Calculated properties

triclinic CuInS5Zn3 [#1] by r2SCAN (remark: no self-trapped carrier was found) => stabilisation energy of the self-trapped hole relative to the delocalised hole 0.00 eV
monoclinic HgTe3Zn2 [#9] by r2SCAN+rVV10 (remark: no self-trapped carrier was found) => stabilisation energy of the self-trapped hole relative to the delocalised hole 0.00 eV
rhombohedral AlPSeZn [#160] by r2SCAN+rVV10 (remark: no self-trapped carrier was found) => stabilisation energy of the self-trapped hole relative to the delocalised hole 0.00 eV
MgZnSe2 [P-4m2] by r2SCAN+rVV10 (remark: no self-trapped carrier was found) => stabilisation energy of the self-trapped hole relative to the delocalised hole 0.00 eV
wurtzite-derived N3PZn2 by r2SCAN (remark: no self-trapped carrier was found) => stabilisation energy of the self-trapped hole relative to the delocalised hole 0.00 eV
Cd3ZnS4 [P-43m] by r2SCAN+rVV10 (remark: no self-trapped carrier was found) => stabilisation energy of the self-trapped hole relative to the delocalised hole 0.00 eV
LiHfON [I41md] by r2SCAN+rVV10 => stabilisation energy of the self-trapped hole relative to the delocalised hole 0.22 eV, STH level depth 0.88 eV
TiO(SO4) [Pnma] by r2SCAN => stabilisation energy of the self-trapped hole relative to the delocalised hole 0.637 eV, STH level depth 1.64 eV
monoclinic CuInSTe [#9] by r2SCAN+rVV10 (remark: no self-trapped carrier was found) => stabilisation energy of the self-trapped hole relative to the delocalised hole 0.00 eV
tetragonal CuLi2PS4 [#82] by r2SCAN => stabilisation energy of the self-trapped hole relative to the delocalised hole 0.03 eV, STH level depth 0.22 eV
monoclinic BaBiLuO6Sr [#4] by r2SCAN => stabilisation energy of the self-trapped hole relative to the delocalised hole 0.369 eV, STH level depth 1.30 eV
tetragonal CuN3 (copper(I) azide) [#141] by r2SCAN+rVV10 (remark: no self-trapped carrier was found) => stabilisation energy of the self-trapped hole relative to the delocalised hole 0.00 eV